First-principles data

At the r²SCAN+rVV10 level, EtSH adsorbed on W(110), with half a layer of O in threefold hollows (2×1) (coverage 0.88 per nm², intact) (remark: at best metastable, as a reacted form is lower in r2SCAN+rVV10) shows a shortest bond from adsorbate S to surface W of 2.43 Å, a largest change in S-C bond length on adsorption of 0.015 Å and a largest change in S-H bond length on adsorption of 0.012 Å.